formula & system & theory & remark & result \\
\hline
the aqueous cleavage of the Ti-O bond of Ti(OSiH3)2(OH)-OSiH3 (a cluster model of a silicate of Ti) by H2O2 (keeping its O-O bond) & 3 further explicit waters, etchant at 1 mol/L, a path on which the metal first binds the new group & LC-ωPBE-D3(BJ)/SMD//B3LYP-D4 & this method missed its lab check; in ωB97M-V/SMD it lies below a neighboring minimum, so is no barrier from that side; includes the metal's uptake of water; the metal may hold too few waters; forms with a further bridge, which can be much lower, were left out & G(TS4) − G(separated reactants) for H transfer at 25 °C 7.4 kJ mol⁻¹ \\
oxidation of the Cd–S bond in the CdS cluster model Cd(OH)(H2O)2-SH by Br2 in aqueous solution & stepwise oxidation mechanism, 3 additional explicit waters, etchant concentration 1 mol/L & ωB97M-V/C-PCM//B3LYP-D4 & this method missed its lab check; includes the metal's uptake of water; the metal may hold too few waters & Gibbs energy of the fourth transition state relative to the separated reactants (Cd-O forms and Cd-S breaks, 25 °C) -151.6 kJ/mol; Gibbs free energy change from the separated reactants to the product complex at 25 °C -172.1 kJ mol⁻¹ \\
the aqueous cleavage of the Zr-O bond of Zr(OH)3-OZr(OH)3 (a cluster model of ZrO2) by H3PO4 & 1 further explicit water, etchant at 1 mol/L, a path on which the metal first binds the new group & ωB97M-V/SMD//B3LYP-D4 & this method missed its lab check; includes the metal's uptake of water; the metal may hold too few waters; forms with a further bridge, which can be much lower, were left out & fourth transition-state free energy with respect to infinitely separated reactants (zirconium–oxygen bond cleavage, 25 °C) -59.6 kJ mol⁻¹; Gibbs free energy change from the separated reactants to the product complex at 25 °C -65.6 kJ mol⁻¹ \\
the aqueous cleavage of the Si-N bond of SiF3-NHSiH3 (a cluster model of silicon nitride) by HF & 1 further explicit water, etchant at 1 mol/L, associative path & ωB97M-V/SMD//B3LYP-D4 & this method missed its lab check; no saddle was found, so a constrained structure stands in for it & fourth transition-state free energy with respect to infinitely separated reactants (silicon–nitrogen bond cleavage, 25 °C) 6.0 kJ mol⁻¹ \\
aqueous Si–O scission in a SiF3-OSi(OH)3 cluster used to model SiO2 (H2O as the attacking species, F⁻ as the assisting anion) & 3 additional explicit water molecules, 1 M etchant, associative mechanism & PBE0-D3(BJ)/SMD//B3LYP-D4 & this method missed its lab check; in ωB97M-V/SMD it lies below a neighboring minimum, so is no barrier from that side & fourth transition-state free energy with respect to infinitely separated reactants (silicon–oxygen bond cleavage, 25 °C) 11.8 kJ mol⁻¹ \\
Si–N bond cleavage in the silicon nitride cluster model Si(NH2)F2-N(SiH3)2 by F⁻ with NH4⁺ in aqueous solution & associative route in 1 M pre-associated etchant with 3 extra explicit solvent waters & r²SCAN-D4/SMD//B3LYP-D4 & this method missed its lab check & G(TS4) − G(separated reactants) for H transfer at 25 °C -35.2 kJ mol⁻¹; free energy ΔG of the fourth reaction intermediate referenced to infinitely separated reactants (adduct, 25 °C) -29.0 kJ mol⁻¹; Gibbs free energy of the fifth transition state (Si–N bond cleavage) relative to the separated reactants at 25 °C -18.7 kJ mol⁻¹; Gibbs free energy change from the separated reactants to the product complex at 25 °C -77.6 kJ mol⁻¹ \\
Si–N bond cleavage in SiF3-N(CH3)2 (a cluster model of SiCN) by OH⁻ in aqueous solution & 3 additional explicit water molecules, 1 M etchant, associative mechanism & r²SCAN-D4/SMD//B3LYP-D4 & this method missed its lab check; no saddle was found, so a constrained structure stands in for it & fourth transition-state free energy with respect to infinitely separated reactants (silicon–nitrogen bond cleavage, 25 °C) -63.1 kJ mol⁻¹ \\
aqueous cleavage of the Zn-O bond of Zn(OH)(H2O)2-OZn(OH)(H2O)2 (a cluster model of an oxide of In, Ga, Zn or Sn, such as IGZO or ITO) by two HF & via initial addition of the incoming ligand to the metal, 1 M etchant as a preformed complex, 3 added explicit waters & r²SCAN-D4/SMD//B3LYP-D4 & this method missed its lab check; in ωB97M-V/SMD it lies below a neighboring minimum, so is no barrier from that side; includes the metal's uptake of water; the metal may hold too few waters; forms with a further bridge, which can be much lower, were left out & fourth transition-state free energy with respect to infinitely separated reactants (zinc–oxygen bond cleavage, 25 °C) -42.2 kJ mol⁻¹ \\
Si–N bond cleavage in the silicon nitride cluster model Si(NH2)F2-NHSiH3 by F⁻ with NH4⁺ in aqueous solution & associative route in 1 M pre-associated etchant with 3 extra explicit solvent waters & r²SCAN-D4/SMD//B3LYP-D4 & this method missed its lab check & G(TS4) − G(separated reactants) for H transfer at 25 °C -38.0 kJ mol⁻¹; free energy ΔG of the fourth reaction intermediate referenced to infinitely separated reactants (adduct, 25 °C) -52.0 kJ mol⁻¹; Gibbs free energy of the fifth transition state (Si–N bond cleavage) relative to the separated reactants at 25 °C -25.7 kJ mol⁻¹; Gibbs free energy change from the separated reactants to the product complex at 25 °C -67.2 kJ mol⁻¹ \\
Si–O bond cleavage in SiF3-OSiH3 (a cluster model of SiO2) by HF2⁻ in aqueous solution & 2 additional explicit water molecules, 1 M etchant, associative mechanism & PBE0-D3(BJ)/SMD//B3LYP-D4 & this method missed its lab check & fourth transition-state free energy with respect to infinitely separated reactants (silicon–oxygen bond cleavage, 25 °C) -15.0 kJ mol⁻¹; Gibbs free energy change from the separated reactants to the product complex at 25 °C -31.7 kJ mol⁻¹ \\
the aqueous cleavage of the Si-Si bond of SiH(SiH3)F-SiH3 (a cluster model of silicon) by NH2O⁻ & 3 further explicit waters, etchant at 1 mol/L, associative path & PBE0-D3(BJ)/SMD//B3LYP-D4 & this method missed its lab check; in ωB97M-V/SMD it lies below a neighboring minimum, so is no barrier from that side & G(TS4) − G(separated reactants) for H transfer at 25 °C 19.4 kJ mol⁻¹ \\
H2O2-induced Zr–N bond breaking without O–O dissociation at an oxidized zirconium nitride surface in water (cluster model: Zr(OH)3-NHZr(OH)3) & microsolvated by 3 extra waters, 1 mol/L etchant, metal binds the entering ligand first & r²SCAN-D4/SMD//B3LYP-D4 & this method missed its lab check; includes the metal's uptake of water; the metal may hold too few waters; forms with a further bridge, which can be much lower, were left out & ΔG(TS4) vs. separated reactants (Zr-N breaks, H transfer, 25 °C) -123.3 kJ mol⁻¹ \\
reaction of HF with SiF3–OSi(OH)3 (model compound for SiO2) that cleaves the Si–O linkage in aqueous solution & 4 additional explicit water molecules, 1 M etchant, associative mechanism & PBE0-D3(BJ)/SMD//B3LYP-D4 & this method missed its lab check & fourth transition-state free energy with respect to infinitely separated reactants (silicon–oxygen bond cleavage, 25 °C) 16.7 kJ mol⁻¹; Gibbs free energy change from the separated reactants to the product complex at 25 °C 1.6 kJ mol⁻¹ \\
the aqueous cleavage of the Hf-O bond of Hf(OH)3-OHf(OH)3 (a cluster model of HfO2) by H3PO4 & 1 further explicit water, etchant at 1 mol/L, a path on which the metal first binds the new group & ωB97M-V/C-PCM//B3LYP-D4 & this method missed its lab check; includes the metal's uptake of water; the metal may hold too few waters; forms with a further bridge, which can be much lower, were left out & fourth transition-state free energy with respect to infinitely separated reactants (hafnium–oxygen bond cleavage, 25 °C) -67.6 kJ mol⁻¹; Gibbs free energy change from the separated reactants to the product complex at 25 °C -69.1 kJ mol⁻¹ \\
aqueous cleavage of the Ti-N bond of Ti(OOH)(OH)2-NHTi(OH)3 (a cluster model of titanium nitride in peroxide) by H2O2 (keeping its O-O bond) & microsolvated by 3 extra waters, 1 mol/L etchant, metal binds the entering ligand first & ωB97M-V/SMD//B3LYP-D4 & this method missed its lab check; the vibrations don't confirm a saddle; includes the metal's uptake of water; the metal may hold too few waters; forms with a further bridge, which can be much lower, were left out & fourth transition-state free energy with respect to infinitely separated reactants (titanium–nitrogen bond cleavage, 25 °C) -9.8 kJ mol⁻¹ \\
aqueous-phase silicon–nitrogen bond scission by two HF in silicon nitride modeled as the Si(NH2)F2-N(SiH3)2 cluster & associative route in 1 M pre-associated etchant with 3 extra explicit solvent waters & PBE0-D3(BJ)/SMD//B3LYP-D4 & this method missed its lab check & fourth transition-state free energy with respect to infinitely separated reactants (silicon–nitrogen bond cleavage, 25 °C) -60.8 kJ mol⁻¹; Gibbs free energy change from the separated reactants to the product complex at 25 °C -99.7 kJ mol⁻¹ \\
reaction in water in which HO2⁻ retains its O–O bond while cleaving the Zr–O bond of a Zr(OH)3-OZr(OH)3 cluster used to model ZrO2 & microsolvated by 3 extra waters, 1 mol/L etchant, metal binds the entering ligand first & PBE0-D3(BJ)/SMD//B3LYP-D4 & this method missed its lab check; includes the metal's uptake of water; the metal may hold too few waters; forms with a further bridge, which can be much lower, were left out & fourth transition-state free energy with respect to infinitely separated reactants (zirconium–oxygen bond cleavage, 25 °C) -75.7 kJ mol⁻¹; Gibbs free energy change from the separated reactants to the product complex at 25 °C -87.2 kJ mol⁻¹ \\
Si–Si backbond rupture by NH2O⁻ in an aqueous medium at a Si(100) site modeled as SiH2-Si on an edge of a Si10 cage with H termination & 3 additional explicit water molecules, 1 M etchant, associative mechanism & ωB97M-V/C-PCM//B3LYP-D4 & this method missed its lab check & G(TS4) − G(separated reactants) for H transfer at 25 °C 44.3 kJ mol⁻¹; Gibbs free energy change from the separated reactants to the product complex at 25 °C -54.0 kJ mol⁻¹ \\